Simulation summary

Calculations on rhombohedral CoNiSi4 [R-3m] (under uniaxial strain of -1.5% in the [0001] direction) with GGA-PBEsol (remark: doubtful) yield a ⟨ε⊥⟩ of 0.399 %. With GGA-PBEsol, we obtain for Li2MnF6 [P42/mnm] (-1.6% biaxial strain in the (001) plane) a theoretical band gap of 2.24 eV. With optB88-vdW, we obtain for trigonal ReSSe [P3m1] a D(E) averaged from about 0.4 eV below to about 0.4 eV above EF of 0.728 states/eV per atom. With PET-OMAD-S (machine-learned potential), we obtain for m-HfO2 (under uniaxial strain of +1% in the [010] direction) an elastic strain energy of 0.858 meV atom⁻¹ and a uniaxial stress (+ tensile, − compressive) of 2.336 GPa. Calculations on rhombohedral LiBiO3 [R-3c] (keeping the LiNbO3 lattice) with SevenNet-0 (machine-learned potential) yield a lowest optical-branch frequency at the BZ center (negative for an imaginary mode) of -243.9 cm^-1. Calculations on tetragonal Ba2ZrTiO6 [P4/mmm] with PBE0 yield a theoretical smallest valence-to-conduction band gap at the same k-point of 4.512 eV. With r²SCAN, we obtain for a sheet of Cu2SeTe a formation enthalpy of -0.09 eV atom⁻¹. Calculations on tetragonal ScAlN2 [P4/mmm] with PW91 yield a theoretical band gap of 0.73 eV.